GGA-PBEsol gives MgPtPd2 (P4/mmm) (+2% biaxial strain in the (001) plane) a volume of 15.1 Å³ per atom.

r²SCAN predicts that Sr2Ag (Pnnm) (under an applied pressure of 1 GPa) has a lowest optical phonon at the zone centre (negative if imaginary) of 39.58 cm⁻¹.

EAM (force field) gives TiAu4 (I4/m) (ε_biax = +2.4% in the (110) plane) an energy relative to the unstrained cell of 5.390 meV/atom and a mean in-plane stress, positive in tension of 1.879 GPa.

r²SCAN predicts that Nb3Mo3CuAl (Pmm2) (remark: doubtful) has a resistivity at 300 K of 126.2 μΩ cm.

HSE predicts that Ba2AgO4 (I4/mmm) has a computed band gap of 0.00 eV.

PET-OMat-S (machine-learned potential) gives ZnSn4SeTe4 (I4mm) a lowest optical phonon at the zone centre (negative if imaginary) of -81.51 cm⁻¹.

GGA-PBEsol gives Zr6Ga2P (P-62m) (remark: without LO-TO splitting) a highest zone-center phonon frequency of 377 cm⁻¹.

GGA-PBEsol predicts that Ti3NbN4 (Pm-3m) has a bulk modulus of 309 GPa.

HSE predicts that SnHg6S3Te4 (Cm) has a computed band gap of 0.67 eV.

GGA-PBEsol gives Hf2ZrGa3 (Cmmm) (ε_biax = +1.5% in the (001) plane) a volume of 18.1 Å³ per atom.

PET-OMat-S (machine-learned potential) predicts that TaWZr2C4 (P2/m) has a volume of 11.8 Å³ per atom.

r²SCAN gives Rb2NaIrO6 (Fm-3m) a volume of 15.0 Å³ per atom.

SOGGA11 gives PbHgSe2 (P3m1) an elastic Debye temperature of 92.40 K.

GGA-PBEsol predicts that Cs2LiInF6 (P-3m1) (+2.25% shear, axes [11-20] and [0001]) has a lowest optical phonon at the zone centre (negative if imaginary) of 39.51 cm⁻¹.

HSE gives Ag2Au2SnSb (P4mm) a formation energy of -0.05 eV per atom.

r2SCAN+D3(BJ) predicts that ordered AuBr0.5I0.5 (P-421m) has a hole mass (harmonic mean over directions) of 0.588 m_e.